Computed values

At the a mean-field microkinetic model on RPBE//rev-vdW-DF2 (worse than guessing on published processes) level, thermal ALD of TiAl on Al-terminated γ-TiAl(110) from TiCpCl3, then Al(CH3)2Cl, then H2 (doses: 10 Pa for 2 s then 100 Pa for 10 s then 100 Pa for 10 s, with 5 s purges) (remark: this model missed its lab check; the model has no sink for the precursor's carbon, so any that stays limits growth; saturation is unsure, as dense layers rebuild the surface; no growth of TiAl, with solid C favoured; that may be false, as this functional puts deposition too far uphill; not yet steady) shows a net growth per cycle (GPC) of Al at 300 °C of 0.082 atoms/nm² and a net growth per cycle (GPC) of Ti at 300 °C of 0.00 atoms/nm².

According to a mean-field microkinetic model on r2SCAN+rVV10//rev-vdW-DF2 (worse than guessing on published processes), RuAl thermal ALD with alternating RuO₄ and AlH(CH₃)₂ pulses, RuO₄ first, on Al-terminated RuAl(100) (doses: 10 Pa for 2 s then 100 Pa for 10 s, with 5 s purges) (remark: this model missed its lab check; saturation is unsure, as dense layers rebuild the surface; no growth of RuAl, with solid Al2O3 favoured; that may be false, as this functional puts deposition too far uphill; not yet steady) has a net growth per cycle (GPC) of Al at 100 °C of 0.00 atoms/nm² and a net growth per cycle (GPC) of Ru at 100 °C of 0.00 atoms/nm².